When copper-doped CdTe (F-43m) with a dopant concentration of 4.5×10²⁰ atoms/cm³ (3.12% of the cadmium replaced) (periodic array of neutral dopants, at the undoped r2SCAN+rVV10 lattice, no spin-orbit coupling) is calculated with TASK on r²SCAN geometries (remark: not checked against measurements), the Cu share of the CB edge is 0.9 % and the minority-minus-majority spin splitting of the conduction band minimum (CBM) is 0.000 eV.